First-principles data

Ni5V in Cmmm, No. 65, point defect Va_V⁰, nickel-rich, 36 atoms/cell
functional: MACE-MPA-0 (machine-learned potential)
E_f: 1.65 eV

Ba2Ge3InZn4 in P-4m2, No. 115, point defect Va_Zn⁰ (site 1 of 3), 30-atom simulation cell, with respect to the elemental phases
functional: r²SCAN+SOC
remark: doubtful: it includes the strain energy of another functional's geometry
E_f: 0.92 eV

Pd3RhTe6 in R3, No. 146, point defect H_i⁰, 30-atom simulation cell, with respect to the elemental phases
functional: PET-OMAD-S (machine-learned potential)
E_f: 0.30 eV

Al8LaMg3 in P3, No. 143, point defect Mg_Al⁰ (site 2 of 4), 36-atom simulation cell, with respect to the elemental phases
functional: PBEsol
E_f: 0.41 eV

Ag2S2SeTe in Cc, No. 9, point defect S_Se⁰, 48-atom simulation cell, with respect to the elemental phases
functional: r²SCAN
E_f: -0.03 eV

Cd7HgS2Se6 in P3m1, neutral Cd vacancy (site 2 of 3), 32-atom cell, from the pure elements
functional: r²SCAN
E_f: 3.89 eV

Co2Cu5Ni in Pmm2, No. 25, point defect Co_Cu⁰ (site 4 of 5), 32-atom simulation cell, with respect to the elemental phases
functional: r²SCAN+rVV10
E_f: 0.31 eV

Cu3Ga2Sc in P63/mmc, No. 194, point defect Ga_i⁰, 36-atom simulation cell, with respect to the elemental phases
functional: HSE06
remark: doubtful: it includes the strain energy of another functional's geometry
E_f: 1.13 eV

Hf3PtSe8 in P-3m1, neutral Hf interstitial, 36-atom cell, from the pure elements
functional: rVV10
E_f: -0.34 eV

OSrY in P-1, No. 2, point defect Va_Sr⁰ (12-fold site), 36-atom simulation cell, with respect to the elemental phases
functional: PBEsol
E_f: 1.07 eV

Cd2Mg3O7Zn2 in Cm, No. 8, point defect Va_Zn⁰ (site 1 of 2), 42-atom simulation cell, with respect to the elemental phases
functional: LDA
remark: doubtful: it includes the strain energy of another functional's geometry
E_f: 6.74 eV

As3Sb2TeY6 in P-1, No. 2, point defect Te_i⁰, 36-atom simulation cell, with respect to the elemental phases
functional: r²SCAN
E_f: 3.13 eV

Rh2AgZn3 in P4/mmm, neutral Ag-on-Rh antisite, 24-atom cell, from the pure elements
functional: HSE06
remark: doubtful: it includes the strain energy of another functional's geometry
E_f: 1.03 eV

Cu2Pd5Sb in Fmmm, No. 69, point defect Sb_Cu⁰ (site 1 of 2), 32-atom simulation cell, with respect to the elemental phases
functional: HSE06
remark: doubtful: it includes the strain energy of another functional's geometry
E_f: -1.15 eV

CoCrHf in Amm2, No. 38, point defect Va_Cr⁰ (next to 2 Co, 4 Cr and 6 Hf), 36-atom simulation cell, with respect to the elemental phases
functional: r²SCAN+rVV10
remark: doubtful: it includes the strain energy of another functional's geometry
E_f: 2.71 eV

GeSi2Sn3 in I-4m2, No. 119, point defect Va_Sn⁰ (next to 4 Si), 30-atom simulation cell, with respect to the elemental phases
functional: PBEsol
remark: doubtful
E_f: 1.97 eV